Computed values

| formula | space group | system | functional | electronic DOS in a window of about ±0.4 eV centered on the Fermi energy [states/eV per atom] | spin polarisation of the electronic states near the Fermi level [%] | net magnetic moment of the simulation cell (spin only) [μ_B] | largest local spin magnetic moment μ_spin [μ_B] |
|---|---|---|---|---|---|---|---|
| intermetallic IrRhCoAl3 | P4mm | silver atom occupying an iridium lattice site, on 1 of 4 sublattice sites | optPBE-vdW | 0.372 | 12.20 | 2.23 | 0.586 |